First-principles data

* Si vacancy (V_Si) near the interface of SiO2 with the polar basal faces of 4H-SiC, in 4H-SiC, 1.3 Å from C-face SiO2/4H-SiC(000-1) interface 2, site coordinated by 4 C: HSE06 (remark: one site in one model; the defect moves or rebonds away from this site; this method missed its lab check) Franck–Condon level for +2 → +1 above the valence band top of 4H-SiC 1.63 eV, Franck-Condon relaxation energy in charge state +1 after the vertical transition from +2 0.43 eV, Franck–Condon level for +1 → +2 above the valence band top of 4H-SiC 0.74 eV, Franck-Condon relaxation energy in charge state +2 after the vertical transition from +1 0.45 eV, total mass-weighted displacement, +2/+1 0.8 amu^½ Å